Simulation summary

* KBa2Te2 [P4/nmm]: r2SCAN+rVV10 volume per atom 50.1 A^3/atom
* B2KPbPt6 [P6/mmm, no. 191]: r²SCAN volume per atom 15.7 A^3/atom
* As9Fe2Y8 [C2/m, no. 12]: PBE volume per atom 23.0 A^3/atom
* As4Be4CdMg [R3m, no. 160]: HSE06 volume per atom 17.1 A^3/atom